{"compound": "BCN", "space_group": "P3m1", "method": "r²SCAN", "low-frequency dielectric constant": 6}
{"compound": "marcasite-type RuAs2", "space_group": "Pnnm", "method": "r²SCAN", "low-frequency dielectric constant": 32}
{"compound": "vanadyl phosphate", "space_group": "P4/n", "method": "r²SCAN", "low-frequency dielectric constant": 12}
{"compound": "Na2SiS3", "space_group": "Cmc21", "method": "r²SCAN", "low-frequency dielectric constant": 6}
{"compound": "RbHgScTe3", "space_group": "Cmcm", "method": "r²SCAN", "low-frequency dielectric constant": 26}
{"compound": "antimony selenoiodide", "space_group": "Pnma", "method": "r2SCAN+rVV10", "low-frequency dielectric constant": 63}
{"compound": "TlAgTiTe3", "space_group": "P21/m", "method": "r²SCAN", "low-frequency dielectric constant": 43}
{"compound": "BaGeP2S6", "space_group": "Pc", "method": "r2SCAN+rVV10", "low-frequency dielectric constant": 10}
{"compound": "NaLiTa2O4", "space_group": "R3m", "method": "r²SCAN", "low-frequency dielectric constant": 12}
{"compound": "Zr2TiGeO8", "space_group": "I-4", "method": "r²SCAN", "low-frequency dielectric constant": 23}
{"compound": "sodium thiocyanate", "space_group": "Pnma", "method": "r²SCAN", "low-frequency dielectric constant": 5}
{"compound": "RbSrCl3", "space_group": "R-3", "method": "r2SCAN+rVV10", "low-frequency dielectric constant": 5}